DFT results

Crystal & Symmetry & System & Theory & Result \\
\hline
HfMoSn2S8 & C2/m & +0.75% biaxial strain in the (010) plane & DFT-PBEsol & DOS near E_F (about ±0.4 eV) 0.451 states/eV per atom; E_strained − E_unstrained 0.609 meV per atom; average in-plane stress (tensile positive) 0.595 GPa \\
V3Cr2W7 & Immm & +2.4% biaxial strain in the (100) plane & r2SCAN+SOC & DOS near E_F (about ±0.4 eV) 0.516 states/eV per atom \\